Simulation summary

Calculations on BaPdZn3 (space group Cmcm) with r2SCAN meta-GGA yield an elastic constant (C11) of 82.4 GPa, an elastic constant (C12) of 46.7 GPa, an elastic constant (C13) of 22.7 GPa, an elastic constant (C22) of 85.6 GPa, an elastic constant (C23) of 37.3 GPa and an elastic constant (C33) of 91.3 GPa.

Calculations on calcium europium vanadium oxide (CaEu$_{3}$V$_{4}$O$_{12}$) (space group Pm, No. 6) with r2SCAN+U yield a resistivity times mean free path along worst axis of 816 ×10⁻¹⁶ Ω m² and a spin polarisation of current of -9 %.